Computed values

compound; symmetry; theory; result
La2MgPd3Ga4; P-4m2, #115; DFT-r2SCAN; "ratio of absorption cross-section to particle volume for a small sphere suspended in water at wavelengths of 400 to 700 nm 26 μm²/μm³; ratio of absorption cross-section to particle volume for a small sphere suspended in water at wavelengths of 700 to 1350 nm 5.2 μm²/μm³"
Ta3Nb4Ru; P4/mmm, #123; DFT-r2SCAN; "elastic constant C11 298 GPa; elastic constant C12 168 GPa; elastic constant C13 156 GPa; elastic constant C33 289 GPa; elastic constant C44 57.7 GPa; elastic constant C66 59.9 GPa"